YMnFeGe2 (space group I-4m2), (100) surface, 5.8 Å film; r2SCAN meta-GGA; WF: 3.95 eV